formula, space group, functional, shear modulus [GPa], Young's modulus [GPa]
CdHfS3, #148, r²SCAN, 21, 59
K2Mo2O8Zn, #81, r²SCAN+rVV10, 9, 25
ZnGaAlS4, I-4, r²SCAN, 31, 78
LuScSe2, #123, GGA-PBEsol, 39, 103
CuOTl, #119, r²SCAN+U, 12, 31
As2Se2S, R-3m, r²SCAN+rVV10, 27, 66
AgCdMg4PtRh, #123, r²SCAN, 33, 89
AsGe5In5P4Si5, #31, r²SCAN+rVV10, 45, 113